Calculated properties

We ran r2SCAN on ScPd3Si2 [C2/m] and found that its Drude plasma energy ħΩ_p is 2.93 eV, its vF,rms is 3.14 ×10⁵ m/s, its interconnect figure of merit ρλ is 20.5 ×10⁻¹⁶ Ω m², its smallest intraband plasma frequency is 2.42 eV, its Drude plasma energy (maximum over directions) is 3.38 eV and its figure of merit ρλ along the optimal transport axis is 15.6 ×10⁻¹⁶ Ω m².
We ran r2SCAN on tetragonal Ir₉CrW₂ [P4/mmm] and found that its ⟨q_Bader⟩(W) is 1.37 e, its ⟨q_Bader⟩(Cr) is 1.13 e and its ⟨q_Bader⟩(Ir) is -0.43 e.
When rhombohedral CrAlGa₂O₆ [R3] is calculated with r²SCAN+U, the theoretical derivative of the smallest direct gap with respect to ln V is -3.72 eV, the relative change in magnetic moment per unit volumetric strain, (dM/M)/(dV/V) is 0.15 and the bulk modulus is 239 GPa.
We ran r2SCAN on MoCoB3 [Cmcm] (remark: metallic, and in good metals electrons carry most of the heat) and found that its bulk-to-shear modulus ratio is 1.73, its longitudinal wave velocity is 8.71 km/s, its transverse sound velocity is 4.98 km/s, its Debye sound velocity vD is 5.53 km/s, its Debye temperature (ΘD) is 813 K and its minimum lattice thermal conductivity is 2.5 W m-1 K-1.
When cubic AlNiFeSc [F4̄3m] is calculated with r2SCAN, the Drude plasma energy ħΩ_p is 1.85 eV, the vF,rms is 1.81 ×10⁵ m/s and the interconnect figure of merit ρλ is 29.1 ×10⁻¹⁶ Ω m².
We ran HSE06 on triclinic MoMnMg₂O₆ [P1] and found that its max abs(m) in Mn atomic spheres is 3.38 μB and its max abs(m) in Mo atomic spheres is 0.49 μB.
When monoclinic Al₃Pt₂MgCa₂ [Cm] is calculated with r2SCAN, the Ca 3d partial density of states at the Fermi level per eV per Ca atom is 0.38, the Pt 5d partial density of states at the Fermi level per eV per Pt atom is 0.17 and the Al 3p partial density of states at the Fermi level per eV per Al atom is 0.51.
When rhombohedral DyTlS₂ [R3̄m] is calculated with r²SCAN+rVV10 shifted to the HSE06 gap, the ordinary refractive index at 589 nm is 2.73 and the refractive index along the c axis at 589 nm is 2.83.